| formula | symmetry | system | theory | remark | result | experiment |
|---|---|---|---|---|---|---|
| C5H8Cl8V2O5 | P21/c | - | LDA | - | directionally averaged hole effective mass (harmonic mean) 5.493 mₑ | - |
| Sc4Ag2CuAl | R-3m | - | PBEsol | - | E_form -0.3 eV per atom | - |
| Ga8Si3GeO4 | C2 | -3% biaxial strain in the (100) plane | r2SCAN | - | longest Ga bond length in the first coordination shell 2.051 Å; lattice strain Δd/d0 of the (100) planes 2.436 % | - |
| Ca3Fe2O5Br2 | I4/mmm | under biaxial strain of -4.5% in the (001) plane, other dimensions fixed | rev-vdW-DF2 | doubtful | E_strain 45.66 meV/atom; average in-plane stress (tensile positive) -11.21 GPa | - |
| Pb2CdHgSe4 | P3m1 | - | r2SCAN | - | average electron effective mass 0.14 mₑ | - |
| ilmenite NiTiO3 | R-3 | - | PBEsol+SOC | - | maximum site-projected spin moment 1.512 μB; maximum absolute m_orb over all atomic sites 0.149 μB | ordered moment = 2.25 μB (ilmenite, for Ni) |
| UAgAl | P6_3/mmc | - | SevenNet-l3i5 (machine-learned potential) | - | Voigt–Reuss–Hill shear modulus 49.98 GPa; Hill Young's modulus EH 127.6 GPa; elastic constant C11 160.2 GPa; elastic constant C12 74.59 GPa; elastic constant C13 54.58 GPa; elastic constant C33 170.3 GPa | - |
| Hf2TeSH2Br2 | Pm | - | evGW0@PBEsol | - | theoretical minimum direct band gap 2.683 eV; median of the optical transition energies 6.249 eV | - |
| PbGeAs2 | I-42d | under an applied pressure of 4 GPa | PBEsol | doubtful: it relaxed to a cell whose proportions differ from the given one's by over 8% | average volume per atom 23 Å³/atom | - |
| KMnBr6 | R-3 | in the KReBr6 lattice | r2SCAN | - | DOS near EF (about ±0.2 eV) 0.848 states/eV per atom; near-EF spin polarization -52.62 %; maximum site-projected spin moment 3.164 μB | - |
| MgAgZn2Te4 | Ama2 | - | PBEsol | - | wavenumber of the lowest-lying optical phonon at the Brillouin zone centre (negative if imaginary) 31.57 1/cm | - |
| Sc6YInAl4N12 | Cm | - | r2SCAN | doubtful: two programs disagree under PBEsol | average electron effective mass 1.12 mₑ | - |